With HSE06, we obtain for a stack of amorphous SiO2 on β-Ga2O3(010) (interface 2) (remark: one small model of the interface; this method missed its lab check) a valence band offset (VBM of β-Ga2O3 less that of amorphous SiO2) of -0.27 eV and a conduction band offset (CBM of amorphous SiO2 less that of β-Ga2O3) of 3.55 eV.
Calculations on the reaction Et* → CH2=CH2* + H* (ligand's decomposition on a metal; following C2H6 → Et* + H) on bare Ru(0001) (1.01 nm² cell) with RPBE//r2SCAN+rVV10 yield an activation barrier of 0.41 eV and a reverse barrier of 0.41 eV.
Calculations on H adatom on free-standing monolayer MoSi2N4 with HSE06 (remark: a carrier spreads over the cell; such sites, shapes and spins missed their lab check) yield a net spin moment (charge 0) of 1 μB, a distance from the H atom to its nearest neighbour, N (charge 0) of 1.02 Å, a height of the H atom above the sheet's outer atomic plane (charge 0) of 1.08 Å and a Bader charge of the H atom (charge 0) of 0.44 e.
With r2SCAN+rVV10, we obtain for CF2 adsorbate on a clean wurtzite ZnO(10-10) slab (molecular adsorbate, areal density 0.75 nm⁻²) (remark: a bond of the surface opens) a deformation energy of the surface of 1.88 eV, a deformation energy of the adsorbate of 0.19 eV, an interaction energy of the deformed adsorbate and surface of -4.46 eV, a nonlocal dispersion term of the adsorption energy of -0.17 eV, a zero-point energy change on adsorption of 0.11 eV and a highest harmonic wavenumber of the adsorbate of 1052 cm-1.
Calculations on the reaction Al(CH3CH(CH2)CH3)2(CH2CHCH2)* → Al(CH3CH(CH2)CH3)(CH2CHCH2)* + CH3CH(CH2)CH3* on Al/Ni-terminated NiAl(110) with harmonic transition-state theory on RPBE//rev-vdW-DF2 (remark: the barrier may be far too high, as the path may not begin at the reactant's lowest pose) yield a log10 of the backward rate constant in s⁻¹ (300 °C, per site at unit coverages) of 6.1 and a log10 of the reaction probability per collision from the gas (300 °C) of -13.3.
With r2SCAN, we obtain for a Ga atom (bonded to 4 O at 1.82 to 1.88 Å) (the highest in coupling of 3 such) in amorphous Ga2O3 (defect-free, quenched sample 4) (remark: such values missed their lab check; a learned potential made the glass) a quadrupole coupling C_Q of ⁷¹Ga of 14.0 MHz and a field-gradient asymmetry η of 0.49.
Calculations on CH3I* → CH3* + I* on Mo(110) with optB88-vdW//rev-vdW-DF2 (remark: not checked against measurements) yield a reaction energy (each species adsorbed separately) of -2.17 eV.
With r2SCAN, we obtain for sigma-5 (310)[001] symmetric tilt grain boundary in fcc Cu with Ti impurity (X_Cu substitutional at the GB, distance to GB plane 2.1 Å, one X atom per 0.81 nm²) (remark: this method missed its lab check) a segregation energy from a substitutional site in bulk Cu (negative if bound) of -0.21 eV.